Compound, Case, Functional, Remark, "Interlayer relaxation between cation layers 1 and 2 relative to the bulk (numbered from the surface, averaged over both faces) [%]", "Interlayer relaxation between cation layers 2 and 3 relative to the bulk (numbered from the surface, averaged over both faces) [%]", "Interlayer relaxation between cation layers 3 and 4 relative to the bulk (numbered from the surface, averaged over both faces) [%]", "Interlayer relaxation between cation layers 4 and 5 relative to the bulk (numbered from the surface, averaged over both faces) [%]"
free-standing (100) slab of polar orthorhombic (Pca21) ZrO2 with 8 cation layers, "polar axis c, in-plane lattice relaxed, with areas as cut, bare", r2SCAN+rVV10, "this method missed its lab check; the film left that phase as it relaxed, and what it became depends on the search", -5.9, 4.2, -6.5, 3.8